Calculated properties

rev-vdW-DF2 gives O migration (outward) at Al3Ta(110) (Al termination) (initial state: most stable site 2.15–5 Å deep, final state: most stable subsurface site down to 2.15 Å, moving atom: the most weakly adsorbed of 7 O per cell (10.0 nm⁻²), others remain adsorbed) (remark: not checked against measurements) an overall barrier (without zero-point energy) of 0.19 eV, a zero-point correction to the barrier of 0 eV and a rate prefactor (300 °C) of 4.4e+12 s⁻¹.
PBEsol predicts that the band of the bend of CH bonded to three Si (4 modes per cell) at the reacting site before the step H* + H* → H2(g) (at two neighbouring atoms of a step's edge (C-H and C-H); with very narrow terraces) on hydrogen-terminated 4H-SiC(0001) surface with bilayer-high steps (simulation cell of 2.6 nm²) (remark: not checked against measurements) has an infrared intensity (per cell, field normal to the surface) of 24 km/mol.
HSE06 ΔSCF on r²SCAN geometries predicts that an indium monovacancy paired with a silicon atom occupying a gallium lattice site in InGaZnO4 (P2/m) (Ga and Zn ordered in rows, charge -2, on the In site with 6 O at 2.15 to 2.21 Å, atom: Si with 4 O at 1.62 to 1.68 Å, part of the defect) (remark: such values missed their lab check; the frozen core may make Si's shifts 10 to 20% too large) has a core-level Si 2p binding-energy shift (relative to Si on Ga's site at charge +1) of -1.03 eV.
ωB97M-V//ωB97X-D3(BJ) predicts that the gas-phase dissociative ionization e⁻ + PMe2(NCO) → PMe2⁺ + NCO + 2 e⁻ (remark: not checked against measurements) has a thermochemical threshold energy at 0 K of 11.67 eV.
HISS predicts that an O vacancy near the interface of HfO2/SiO2 on the Si(001) substrate (site bound to 2 Si in amorphous SiO2, 2.2 Å from interface 1, where SiO2 meets the upper (001) face of silicon) (remark: one site in one model; not converged with the cell's size; the same calculation in HSE06 missed its lab check) has an effective correlation energy U (charge +1) of -0.19 eV.
ωB97M-V//ωB97X-D3(BJ) gives the gas-phase dissociative ionization e⁻ + ZnMe2(PH3) → ZnMe2⁺ + PH3 + 2 e⁻ (remark: not checked against measurements) a thermochemical threshold energy at 0 K of 9.08 eV.
r2SCAN gives a Zn atom (bonded to 4 O; 2.89 Å from the defect) at interstitial H (charge -1; as a hydroxyl; nearest metals Zn at 2.3 Å, Zn at 2.4 Å, Ga at 2.4 Å, Zn at 2.7 Å and Zn at 2.9 Å) in a-In–Ga–Zn–O with cation ratio In:Ga:Zn = 1:3:6 (remark: not checked against measurements; a learned potential made the glass; metals trap two of the electrons, and in HSE06 such forms are almost never as stable as charge +1; without the cell's charged background, about 0.2 eV higher per unit of positive charge; with the core hole its sign may differ) an initial-state Zn 1s binding-energy shift (relative to its element's mean in the defect-free film) of 0.01 eV and an initial-state Zn 1s binding-energy shift (relative to the same atom without the defect) of 0.01 eV.
PBEsol + Landauer transport gives Al at the [0001]-tilt Σ7 (21-30) symmetric grain boundary in hcp Ru (taking the place of ruthenium atoms, 1.64 solute atoms per square nanometre) (remark: the same calculation in r2SCAN missed its lab check on pure metals' clean boundaries; may not be converged) a specific resistance added to the clean boundary's of 0.123 fΩ m², a specific resistance of 0.702 fΩ m², a mean electron reflection probability of 50.6 % and a Landauer conductance per area of 0.7207 ×10¹⁵ S/m².
RPBE gives O diffusion along the coincidence interface of Cu(111) with bcc Ta(110) (heterointerface cell of 14:10 surface cells at 10.2°, Ta lattice strained to fit by 3.1% and -2.7%) (remark: the same calculation in r2SCAN missed its lab check; an idealized interface) a segregation energy from its most stable site in bulk Cu (negative if bound) of -4.00 eV.
r²SCAN+rVV10 gives a shorted capacitor of wurtzite Al0.67Sc0.33N (0001) on Ti-ended TiN(111) and under Ru(0001) (8 cation planes thick, ordered alloy with zigzag chains of the rarer cation, rock-salt TiN and hcp Ru strained to fit the film, abrupt single-domain model, polarized toward the top interface, planes counted from the interface that the polarization points away from) (remark: not checked against measurements; the bottom electrode is strained by up to 5.6%) an out-of-plane polar cation-anion offset in cation plane 1 of 0.63 Å, an out-of-plane polar cation-anion offset in cation plane 2 of 0.52 Å, an out-of-plane polar cation-anion offset in cation plane 3 of 0.53 Å, an out-of-plane polar cation-anion offset in cation plane 4 of 0.54 Å, an out-of-plane polar cation-anion offset in cation plane 5 of 0.53 Å and an out-of-plane polar cation-anion offset in cation plane 6 of 0.53 Å.
CCSD(T)//ωB97X-D3(BJ) gives gaseous NHBr (name: bromohydridonitrogen) (remark: not checked against measurements) a vertical electron affinity of 1.26 eV, an adiabatic electron affinity (the anion is in loosely held pieces) of 1.63 eV and an anion vertical detachment energy (the anion is in loosely held pieces) of 3.80 eV.
r²SCAN-D4/SMD//B3LYP-D4 with no outer waters and a literature proton hydration energy gives the aqueous half-reaction [MoO2(H2O)4]²⁺ + e⁻ ⇌ [MoO(OH)2(H2O)3]⁺ (remark: the same calculation in ωB97M-V/SMD missed its lab check; the method's mean absolute error on like measurements is 0.26 V) a standard reduction potential vs SHE of 0.75 V.
r2SCAN gives the asymmetric 48.9° grain boundary (1 -4 0)/(-10 -2 7) (Σ51) in CsCl-type ScAl (remark: a lower structure may exist; may depend on the cell's size) an excess volume per area of 0.41 Å, a shortest Al-Al distance of 2.57 Å, a shortest Al-Sc distance of 2.73 Å and a shortest Sc-Sc distance of 2.97 Å.
rev-vdW-DF2//r²SCAN+rVV10 predicts that the reaction O-H* + MoCp2H2 → O-MoH2(C5H5)* + CpH (with that O pulled off the surface; MoCp2H2 = bis(cyclopentadienyl)dihydridomolybdenum) on model native oxide of Cu: Cu2O(100), bridging OH coverage 5.6 per nm² (supercell area of 1.43 nm²) (remark: not checked against measurements; other bonds change too) has a reaction energy (from the separated reactants to the adsorbed products) of 0.18 eV, a reaction energy (from the separated reactants to the separated products) of 0.20 eV and a desorption energy of the gaseous product of 0.02 eV.
r²SCAN+rVV10 predicts that an O vacancy near the interface of nitrided SiO2 on Si(001) (1.1 Å into the Si from interface 1, total charge 0, reaction: Si-Si + H2 → Si-H + H-Si) (remark: one path at one site in one model; not checked against measurements) has a forward barrier of 1.81 eV, a reverse barrier of 1.58 eV and a reaction energy (final less initial state) of 0.23 eV.
r²SCAN with HSE06 band edges + a polaron self-interaction correction gives a gallium atom occupying a silicon lattice site in alpha-quartz SiO2 (P3_221) (remark: such peaks were too low in GaN; this method missed its lab check on levels) an emission peak if radiative (electron capture at charge 0) of 3.77 eV.